Computed values

LaPt4Ag [No. 187] | DFT-PBEsol | bulk modulus: 180 GPa
ordered AgGa0.5Al0.5O2 [No. 82] | DFT-HSE06 | calculated band gap: 2.0 eV
SrTlClBr2 [No. 11] | vdW-DF3-opt1 | volume: 33 Å³/atom
MnP-type PtGe [Pnma] | DFT-r2SCAN | lowest optical phonon at the zone centre (negative if imaginary): 38.24 cm⁻¹